DFT results

We ran RPBE on F diffusion along the Σ5 (210)[001] symmetric tilt grain boundary in fcc Al (remark: the same calculation in r2SCAN missed its lab check) and found that its energy of substitutional F above the most favourable F configuration there is 0.00 eV, its substitutional fluorine–aluminum vacancy pair energy relative to the most stable fluorine state there is 0.14 eV and its relative energy of interstitial F, referenced to the most stable F state there is 0.16 eV.
We ran ωB97X-D3(BJ) on gaseous Cu(NMe2)⁺ (doublet, cation of: (dimethylamido)copper) (remark: a structure keeps a stray imaginary mode) and found that its Cu–N separation is 1.891 Å.